First-principles data

compound; system; functional; remark; Fermi level, counted upwards from the conduction band minimum, at which the ion takes two electrons and parts into a neutral O vacancy and a distant ion (charge +1) [eV]
amorphous indium gallium oxide (1:2 In:Ga) with one O replaced by F; at the position of a host O atom formerly bound to Ga (1.86 Å), Ga (1.87 Å) and Ga (2.06 Å); HSE06 (relaxed in HSE06); "a learned potential made the glass; not checked against measurements; one site in one model"; 0.73